Simulation summary

Within rev-vdW-DF2, ScB2N3 (P-3m1) (on the lattice of AlB2N3) (remark: doubtful) is found to have an electronic DOS in a window of about ±0.4 eV centered on the Fermi energy of 0.316 states/eV per atom. Within PBE, PdAu4Cu3Sn4 (C2/m) is found to have an electronic DOS in a window of about ±0.4 eV centered on the Fermi energy of 0.336 states/eV per atom. ordered Ta0.5Nb0.5C (#174) (in the TaNbN2 lattice) was studied in r2SCAN, where its electronic DOS in a window of about ±0.4 eV centered on the Fermi energy equals 0.473 states/eV per atom. Within PBE, W2Ru2GeSi7 (Pm) is found to have an electronic DOS in a window of about ±0.4 eV centered on the Fermi energy of 0.245 states/eV per atom. ordered Ta0.5Nb0.5S2 (#164) was studied in optB88-vdW, where its electronic DOS in a window of about ±0.4 eV centered on the Fermi energy equals 0.476 states/eV per atom. Within PBE, TiCrO4 (Pmn21) is found to have an electronic DOS in a window of about ±0.4 eV centered on the Fermi energy of 0.188 states/eV per atom, a DOS spin polarization near EF of 100 % and a maximum atom-resolved spin moment of 2.235 μ_B. Within PBEsol, Li6CoMnN4 (#23) ((001) in-plane biaxial strain of -0.75%) (remark: doubtful) is found to have an electronic DOS in a window of about ±0.4 eV centered on the Fermi energy of 0.394 states/eV per atom, a strain energy per atom of 1.216 meV atom⁻¹ and a mean in-plane stress σ∥ (positive = tensile) of -2.587 GPa. Within r2SCAN, GeTi2O4 (#227) is found to have an electronic DOS in a window of about ±0.4 eV centered on the Fermi energy of 0.497 states/eV per atom, a DOS spin polarization near EF of 88.99 % and a maximum atom-resolved spin moment of 0.705 μ_B. ZrMo3Fe3Ge6 (#35) (+2.4% shear, axes [010] and [100]) was studied in PBE (remark: not the ground state), where its electronic DOS in a window of about ±0.4 eV centered on the Fermi energy equals 0.632 states/eV per atom, its DOS spin polarization near EF equals -21.77 %, its maximum atom-resolved spin moment equals 2.235 μ_B, its strain energy per atom equals 2.610 meV atom⁻¹ and its τ equals 2.229 GPa. Within PBEsol, TiHf2NbO8 (P2) (+1.5% uniaxial strain along [010]) (remark: doubtful: the average over energy may be far from the value at the Fermi level itself, and can even change the other way) is found to have an electronic DOS in a window of about ±0.4 eV centered on the Fermi energy of 0.326 states/eV per atom and a DOS spin polarization near EF of 52.67 %. Zr2CN (#166) was studied in PBEsol, where its electronic DOS in a window of about ±0.4 eV centered on the Fermi energy equals 0.251 states/eV per atom. Ti2NbN3 (Pmmm) was studied in rev-vdW-DF2, where its electronic DOS in a window of about ±0.4 eV centered on the Fermi energy equals 0.440 states/eV per atom. Within r²SCAN+rVV10, ScBN2 (#38) is found to have an electronic DOS in a window of about ±0.4 eV centered on the Fermi energy of 0.030 states/eV per atom. Within PBEsol, Ti2SSe2Te (P-3m1) is found to have an electronic DOS in a window of about ±0.4 eV centered on the Fermi energy of 0.606 states/eV per atom. Within PBE, V5B2Si T2 phase (+1% uniaxial strain parallel to [110]) is found to have an electronic DOS in a window of about ±0.4 eV centered on the Fermi energy of 0.460 states/eV per atom, a strain energy per atom of 1.389 meV atom⁻¹ and a uniaxial stress (+ tensile, − compressive) of 3.904 GPa. Within PBE+D3(BJ), Mo3ReS8 (#44) (-1.2% uniaxial strain parallel to [100]) is found to have an electronic DOS in a window of about ±0.4 eV centered on the Fermi energy of 0.231 states/eV per atom, a strain energy per atom of 1.450 meV atom⁻¹ and a uniaxial stress (+ tensile, − compressive) of -2.290 GPa.